First-principles data

We ran DFT-r2SCAN on Y2Cd3Si2 [C2/m] and found that its average DOS within approximately ±0.2 eV of the Fermi level is 0.433 states/eV per atom, its G$_{H}$ is 40.20 GPa, its Hill Young's modulus E$_{H}$ is 102.4 GPa, its Poisson's ratio (Hill) is 0.274, its polycrystalline longitudinal sound velocity is 4.522 km/s and its aggregate shear-wave velocity V$_{S}$ is 2.523 km/s.
We ran HSE06+D3 on TiZr$_{3}$SSe$_{7}$ [P3m1, trigonal] (+1.2% (0001) biaxial strain) and found that its computed energy gap is 0.85 eV.